formula  case  theory  remark  result
initially bare monoclinic HfO₂ (1̄11) surface after exchanging 5.3 O nm⁻² for 2 Cl apiece  reaction O(surface) + Cl2(g) → 2 Cl(surface) + 1/2 O2(g), simulation cell with a 1.31 nm² cross-section parallel to the surface  r2SCAN+rVV10  not checked against measurements; a rebuilt layer, which a real surface needn't reach  average ΔE of reaction over the coverage range from zero to the present coverage -0.55 eV
fluorinated rutile-phase TiO₂(110) in a rearranged configuration with bridging and terminal fluorine, at an adsorbed HF loading of 5.2/nm²  reaction HF(g) → HF(surface, split or whole), simulation cell with a 1.15 nm² cross-section parallel to the surface  RPBE//r2SCAN+rVV10  not checked against measurements; a rebuilt layer, which a real surface needn't reach; sensitive to the slab's thickness  average ΔE of reaction over the coverage range from zero to the present coverage -0.62 eV; ΔEr averaged over the coverage interval starting at 3.5 nm⁻² and ending at this coverage -0.83 eV
F-covered Al(100) at a coverage of 3.1 F atoms/nm², starting from the clean surface  reaction F(g) → F(surface), simulation cell with a 1.27 nm² cross-section parallel to the surface  RPBE//r2SCAN+rVV10  r2SCAN+rVV10 missed its lab check; a rebuilt layer, which a real surface needn't reach  average ΔE of reaction over the coverage range from zero to the present coverage -5.11 eV
Si(110), with one H on each top Si atom, after replacing 4.8 H per nm² by F  reaction H(surface) + 1/2 F2(g) → F(surface) + 1/2 H2(g), 1.25 nm² cell  r2SCAN+rVV10  this method missed its lab check on metals  average ΔE of reaction over the coverage range from zero to the present coverage -3.82 eV
initially bare Cu(110), after adsorbing 8.4 Cl per nm²  reaction 1/2 Cl2(g) → Cl(surface), 0.72 nm² cell  r2SCAN+rVV10  this method missed its lab check  average ΔE of reaction over the coverage range from zero to the present coverage -2.33 eV; ΔEr averaged over the coverage interval starting at 5.6 nm⁻² and ending at this coverage -1.83 eV
β-Si₃N₄(0001) (6.0 NH₂/nm², 6.0 NH/nm²) after uptake of 1.3 HCl/nm²  reaction HCl(g) → HCl(surface, split or whole), simulation cell with a 1.50 nm² cross-section parallel to the surface  HSE06//r2SCAN+rVV10  not checked against measurements  average ΔE of reaction over the coverage range from zero to the present coverage -0.89 eV; ΔEr averaged over the coverage interval starting at 0.7 nm⁻² and ending at this coverage -1.01 eV
hydroxylated α-Al2O3(0001), with 15.3 bridging OH per nm², after replacing 0.7 OH per nm² by Br  reaction OH(surface) + 1/2 Br2(g) → Br(surface) + 1/2 O2(g) + 1/2 H2(g), 1.37 nm² cell  r2SCAN+rVV10  not checked against measurements  average ΔE of reaction over the coverage range from zero to the present coverage 2.30 eV
initially bare AlN(10-10), after adsorbing 2.2 H per nm²  reaction H(g) → H(surface), 0.93 nm² cell  RPBE//r2SCAN+rVV10  not checked against measurements  average ΔE of reaction over the coverage range from zero to the present coverage -2.98 eV
initially clean amorphous InGaZnO₄ after adsorption of 3.4 HBr/nm²  reaction HBr(g) → HBr(surface, split or whole), simulation cell with a 1.16 nm² cross-section parallel to the surface  RPBE//r2SCAN+rVV10  not checked against measurements; a rebuilt layer, which a real surface needn't reach; one patch of a glass that a learned potential made  average ΔE of reaction over the coverage range from zero to the present coverage -1.72 eV; ΔEr averaged over the coverage interval starting at 1.7 nm⁻² and ending at this coverage -1.60 eV
rearranged bare (010) surface of β-Ga₂O₃ after bromine replaces 5.1 oxygen atoms per square nanometer in a ratio of 2 Br to one O  reaction O(surface) + Br2(g) → 2 Br(surface) + 1/2 O2(g), simulation cell with a 1.37 nm² cross-section parallel to the surface  RPBE//r2SCAN+rVV10  not checked against measurements; a rebuilt layer, which a real surface needn't reach  average ΔE of reaction over the coverage range from zero to the present coverage 0.20 eV